{"formula": "bare Cu(111) versus amorphous SiO2 with 4.1 OH per nm²", "case": "initial uptake of triethylaluminium after the inhibitor (dimethylamino)trimethylsilane (100 Pa; a full layer wherever it stays), precursor at 10 Pa", "xc": "transition-state theory on optB88-vdW//r2SCAN+rVV10 (no better than guessing on published processes)", "remark": "r2SCAN+rVV10 missed its lab check on sticking probabilities; first steps on ideal surfaces, not a film's selectivity; one patch of a glass that a learned potential made; the limits are for a further step that takes 1 s or no time; the slab has a lower form; this approach missed its lab check on selectivity; uptake on Cu(111) may be too high; uptake on SiO2 may be too high", "lower limit of log10 of the uptake rate on Cu(111) over that on SiO2 (150 °C)": 16.3, "lower limit of log10 of the uptake rate on Cu(111) over that on SiO2 (250 °C)": 13.7, "upper limit of log10 of the uptake rate on Cu(111) over that on SiO2 (150 °C)": 18.2, "upper limit of log10 of the uptake rate on Cu(111) over that on SiO2 (250 °C)": 16.2}